SevenNet-0 (machine-learned potential) predicts that Al2Ga2Sb3As in P3m1 has a lowest Γ-point phonon frequency excluding acoustic modes (imaginary reported as negative) of 37.57 cm⁻¹.